{"formula": "Cu₂NdLiO₄", "sg": "P4₂/mmc", "xc": "HSE06 hybrid DFT", "remark": "4f levels left out", "theoretical electronic band gap [eV]": 2.7}
{"formula": "Sc₂Sr₃Si₃O₁₂", "sg": "Ia3̄d", "xc": "HSE06 hybrid DFT", "theoretical electronic band gap [eV]": 5.5}
{"formula": "BeLu₂O₄", "sg": "I4/mmm", "xc": "HSE06 hybrid DFT", "theoretical electronic band gap [eV]": 3.6}
{"formula": "ScFeCaO₄", "sg": "P2₁/c", "xc": "r²SCAN+U", "theoretical electronic band gap [eV]": 2.5}
{"formula": "ZnAg₅Cs₅As₄", "sg": "P2/m", "xc": "HSE06 with spin-orbit coupling", "theoretical electronic band gap [eV]": 2.1}
{"formula": "P₂S₇", "sg": "P2₁/c", "xc": "HSE06 hybrid DFT", "theoretical electronic band gap [eV]": 3.0}
{"formula": "Bi2SnS5", "sg": "C2/m", "xc": "r2SCAN meta-GGA", "theoretical electronic band gap [eV]": 1.6}
{"formula": "pilsenite (Bi₄Te₃)", "sg": "R3̄m", "xc": "HSE06 with spin-orbit coupling", "theoretical electronic band gap [eV]": 0.0}
{"formula": "GaHgTeI₃", "sg": "P1", "xc": "HSE06 hybrid DFT", "theoretical electronic band gap [eV]": 2.0}
{"formula": "CaNi₂O₅", "sg": "Pmmn", "xc": "HSE06 hybrid DFT", "theoretical electronic band gap [eV]": 1.9}
{"formula": "Cs₄SiTe₄", "sg": "P4̄3m", "xc": "HSE06 hybrid DFT", "theoretical electronic band gap [eV]": 2.3}
{"formula": "AlAsO₄", "sg": "I4̄", "xc": "HSE06 hybrid DFT", "theoretical electronic band gap [eV]": 6.6}
{"formula": "Mg₂Y₂O₅", "sg": "P3̄m1", "xc": "r2SCAN meta-GGA", "theoretical electronic band gap [eV]": 4.5}
{"formula": "MoLaO₃", "sg": "Pnma", "xc": "r²SCAN+U", "theoretical electronic band gap [eV]": 3.0}
{"formula": "Sc₂Ge₂TeF₁₃", "sg": "P1̄", "xc": "HSE06 hybrid DFT", "theoretical electronic band gap [eV]": 2.3}
{"formula": "GaNaS₂", "sg": "I4̄2d", "xc": "r²SCANh", "theoretical electronic band gap [eV]": 3.9}
{"formula": "AuTaO4", "sg": "P21/c", "xc": "r2SCAN meta-GGA", "theoretical electronic band gap [eV]": 1.2}
{"formula": "Sc6Mn3Ni6RuGa2", "sg": "C2/m", "xc": "r2SCAN meta-GGA", "theoretical electronic band gap [eV]": 0.0}
{"formula": "Hf₄Mn₃Li₈O₁₅", "sg": "Cm", "xc": "r²SCAN+U", "theoretical electronic band gap [eV]": 2.7}
{"formula": "Fe₃₂AsSe₈S₂₃", "sg": "Cmm2", "xc": "r2SCAN meta-GGA", "theoretical electronic band gap [eV]": 0.0}
{"formula": "NiCoFeO2(BO3)", "sg": "Pbam", "xc": "r²SCAN+U", "theoretical electronic band gap [eV]": 1.8}
{"formula": "CuCsTe₃", "sg": "C2/c", "xc": "HSE06 hybrid DFT", "theoretical electronic band gap [eV]": 0.5}
{"formula": "ordered Tm₂Se₁.₅S₁.₅", "sg": "I2₁3", "xc": "HSE06 hybrid DFT", "remark": "4f levels left out", "theoretical electronic band gap [eV]": 2.9}
{"formula": "LiBiS2", "sg": "Pnma", "xc": "HSE06 with spin-orbit coupling", "theoretical electronic band gap [eV]": 1.8}